DFT results

PBEsol gives monoclinic InAl$_{3}$Sb$_{2}$As$_{2}$ (space group Cm) ((010) in-plane biaxial strain of +1.6%, no out-of-plane cell relaxation) a minimum optical phonon frequency ω$_{min}$ at the Γ point (imaginary modes negative) of 39.24 cm⁻¹.
HISS predicts that tetragonal ScNb$_{2}$Al (space group P4/mmm) has a cell volume per atom of 18 Å³/atom.
r2SCAN gives rhombohedral Si$_{4}$GeSn$_{3}$ (space group R3m) ((0001) in-plane biaxial strain of +2%, no out-of-plane cell relaxation) an average nearest-neighbor distance ⟨d$_{NN}$⟩ of 2.525 Å, a minimum first-shell coordination distance d$_{min}$ of Sn of 2.594 Å and a maximum first-shell Sn–neighbour separation r$_{max}$ of 2.734 Å.
r2SCAN gives monoclinic Ag$_{2}$Al$_{2}$STe$_{2}$Se (space group C2) (remark: doubtful) a hole effective mass (harmonic mean over directions) of 1.093 m_e.
PBEsol+DMFT predicts that tetragonal Co$_{6}$CuRuAl$_{4}$ (space group I4mm) has a maximum long-time d-shell magnetic moment in the paramagnetic phase of 0.640 μB, a maximum equal-time d-shell moment of 1.491 μB and a mass enhancement m*/m of 2.109.
r2SCAN gives Na2Zn2GeSn (space group P-6m2) (remark: doubtful) an electronic density of states near the Fermi level (within about 0.2 eV) of 0.372 states/eV per atom.
mBJ gives SnSi3 (space group P3m1) a calculated bandgap energy of 0.5 eV.
r2SCAN predicts that Zr4SnC2Se (space group P-6m2) has a calculated bandgap energy of 0.0 eV.
PBEsol predicts that tetragonal BaAgGa$_{3}$ (space group I4mm) ((001) in-plane biaxial strain of +1.6%) (remark: without LO-TO splitting) has a highest optical phonon frequency at Γ of 168 cm⁻¹.
HSE06 gives tetragonal La$_{2}$Mn$_{2}$O$_{3}$Se$_{2}$ (space group I4/mmm) (remark: without LO-TO splitting) a highest optical phonon frequency at Γ of 464 cm⁻¹.
r2SCAN predicts that AgCuN2 (space group C2/m) (remark: without LO-TO splitting) has a highest optical phonon frequency at Γ of 574 cm⁻¹.
PBEsol+D3 gives Ba2HgP2 (space group I4/mmm) a minimum optical phonon frequency ω$_{min}$ at the Γ point (imaginary modes negative) of 34.00 cm⁻¹.
r2SCAN predicts that orthorhombic GaPO$_{4}$ (space group Cmcm) (with the lattice vectors of GaVO$_{4}$) has an average nearest-neighbor distance ⟨d$_{NN}$⟩ of 1.612 Å and an avg. NN distance at the P site (4 neighbors) of 1.563 Å.
r²SCAN+D3(BJ) predicts that trigonal W$_{3}$MoS$_{5}$Se$_{3}$ (space group P3m1) (+1.6% axial strain in the [11$\bar{2}$0] direction) (remark: without LO-TO splitting) has a highest optical phonon frequency at Γ of 463 cm⁻¹.
HSE06 predicts that tetragonal Sc$_{3}$S$_{4}$ (space group I4/mmm) ((100) in-plane biaxial strain of -1.6%) has an electronic density of states near the Fermi level (within about 0.2 eV) of 0.211 states/eV per atom, an E$_{strained}$ − E$_{unstrained}$ of 7.536 meV/atom and a mean in-plane stress σ$_{∥}$ (positive = tensile) of -4.033 GPa.
PBEsol gives NbIrZn (space group Cmcm) a longitudinal wave velocity of the polycrystalline aggregate of 5.040 km s⁻¹, a transverse wave speed c$_{T}$ in a polycrystalline solid of 2.446 km s⁻¹ and a θ$_{D}$ from elastic constants of 328.4 K.